According to harmonic transition-state theory on optB88-vdW//rev-vdW-DF2, the reaction Al(CH3)2Cl* + TiF4* → Al(CH3)2ClF* + TiF3* on Al-terminated Al3Ti(110) (remark: the same calculation in rev-vdW-DF2 missed its lab check on barriers; only an estimate, as no saddle converged) has a log10 of the backward rate constant in s⁻¹ (300 °C, per site at unit coverages) of 3.5.

At the harmonic transition-state theory on optB88-vdW//rev-vdW-DF2 level, RuH(PF₂)₂(PF₃)₂* → RuH(PF₂)₂(PF₃)* + PF₃* on Ru(0001) (remark: the same calculation in rev-vdW-DF2 missed its lab check on barriers; the barrier may be far too high, as the path may not begin at the reactant's lowest pose; the path may not begin at the reactant's pose) shows a log10 of the backward rate constant in s⁻¹ (300 °C, per site at unit coverages) of 4.4.

At the harmonic transition-state theory on rev-vdW-DF2 level, the reaction of adsorbed NH₃ with adsorbed O to give adsorbed NH₂ and adsorbed OH on Al-terminated γ-TiAl(110) (remark: this method missed its lab check on barriers; the surface itself rearranges) shows a log10 of the backward rate constant in s⁻¹ (300 °C, per site at unit coverages) of 8.3.

According to harmonic transition-state theory on r2SCAN+rVV10//rev-vdW-DF2, the reaction MoH2(Cp)* → MoH2* + (Cp)* on Si-terminated tetragonal MoSi2(112) (remark: the same calculation in rev-vdW-DF2 missed its lab check on barriers; the surface itself rearranges; a much lower path may exist; the saddle is mainly another motion than the bond's breaking) has a log10 of the backward rate constant in s⁻¹ (300 °C, per site at unit coverages) of 4.7.

According to harmonic transition-state theory on RPBE//rev-vdW-DF2, the step MoF₅* + B* → MoF₄* + BF* on Mo(110) with a preadsorbed B coverage of 23.2 nm⁻² (supercell area of 1.12 nm²) (remark: an adsorbed state may be short-lived; a ligand has nearly left the adsorbed molecule; the barrier may be too high, as the path starts above the reactants' lowest state; only an estimate, as no saddle converged) has a log10 of the backward rate constant in s⁻¹ (300 °C, per site at unit coverages) of -12.6.

At the harmonic transition-state theory on r2SCAN+rVV10//rev-vdW-DF2 level, the reaction Al(C2H5)Br* → AlBr* + C2H5* on Al-terminated Al3Ta(110) (remark: the same calculation in rev-vdW-DF2 missed its lab check on barriers; the surface itself rearranges; the saddle has no imaginary mode on a rigid slab) shows a log10 of the backward rate constant in s⁻¹ (300 °C, per site at unit coverages) of 11.2.

At the harmonic transition-state theory on RPBE//rev-vdW-DF2 level, the reaction CuCl* + H* → Cu* + HCl* on Al-terminated θ-CuAl2(001) (remark: the surface itself rearranges) shows a log10 of the backward rate constant in s⁻¹ (300 °C, per site at unit coverages) of 12.7.

According to harmonic transition-state theory on rev-vdW-DF2, the surface reaction Si₂H₆(ads) + Cl(ads) → SiH₃SiH₂(ads) + HCl(ads) on Ni-terminated δ-Ni₂Si(100) in the b < a < c setting (remark: this method missed its lab check on barriers; a bond is so stretched that an adsorbate may be little more than its pieces) has a log10 of the backward rate constant in s⁻¹ (300 °C, per site at unit coverages) of 9.7.

At the harmonic transition-state theory on optB88-vdW//rev-vdW-DF2 level, the dissociation step *B2 → 2 *B on the (110) facet of CoAl terminated by both Al and Co (remark: the same calculation in rev-vdW-DF2 missed its lab check on barriers; the saddle has no imaginary mode on a rigid slab) shows a log10 of the backward rate constant in s⁻¹ (300 °C, per site at unit coverages) of 3.5.

At the harmonic transition-state theory on optB88-vdW//rev-vdW-DF2 level, Rh(CH₃NC(CH₃)NCH₂)(CO)₂(ads) → Rh(CO)₂(ads) + CH₃NC(CH₃)NCH₂(ads) on Rh(111) (remark: the same calculation in rev-vdW-DF2 missed its lab check on barriers) shows a log10 of the backward rate constant in s⁻¹ (300 °C, per site at unit coverages) of 9.5.

At the harmonic transition-state theory on RPBE//rev-vdW-DF2 level, dissociation of adsorbed C₂H₆ into C₂H₅* and H* on Si-terminated C54 TiSi₂(111) shows a log10 of the backward rate constant in s⁻¹ (300 °C, per site at unit coverages) of 2.2 and a log10 of the reaction probability per collision from the gas (300 °C) of -18.2.

At the harmonic transition-state theory on RPBE//rev-vdW-DF2 level, the reaction cyclo[CH2CH2CH2CHCH]* → cyclo[CH2CH2CHCHCH]* + H* on Al/Sc-terminated Al3Sc(111) shows a log10 of the backward rate constant in s⁻¹ (300 °C, per site at unit coverages) of 8.1 and a log10 of the reaction probability per collision from the gas (300 °C) of -11.7.

According to harmonic transition-state theory on r2SCAN+rVV10//rev-vdW-DF2, CH₃CH(a) → CH₃C(a) + H(a) on the Si-terminated (112) face of the tetragonal polymorph of WSi₂ (remark: the same calculation in rev-vdW-DF2 missed its lab check on barriers) has a log10 of the backward rate constant in s⁻¹ (300 °C, per site at unit coverages) of 2.6.

According to harmonic transition-state theory on r2SCAN+rVV10//rev-vdW-DF2, HCHO* ⟶ CH₂* + O* at the Si-terminated (011) facet of PtSi (lattice constants b < a < c) (remark: the same calculation in rev-vdW-DF2 missed its lab check on barriers; the surface itself rearranges) has a log10 of the backward rate constant in s⁻¹ (300 °C, per site at unit coverages) of 5.6.

At the harmonic transition-state theory on RPBE//rev-vdW-DF2 level, loss of one Cl atom from adsorbed SiClI₃ to the surface, forming SiI₃* and Cl*, on Si-terminated NiSi₂(111) (remark: a lower path, on which other bonds change too, may exist) shows a log10 of the backward rate constant in s⁻¹ (300 °C, per site at unit coverages) of -2.5 and a log10 of the reaction probability per collision from the gas (300 °C) of -13.6.

At the harmonic transition-state theory on RPBE//rev-vdW-DF2 level, Mo(N(CH₃)₂)4 → Mo(N(CH₃)₂)3 + N(CH₃)₂ (all species adsorbed, Mo₃Si(110), Si termination) (remark: no saddle was found on the path) shows a log10 of the backward rate constant in s⁻¹ (300 °C, per site at unit coverages) of -0.4 and a log10 of the reaction probability per collision from the gas (300 °C) of -9.0.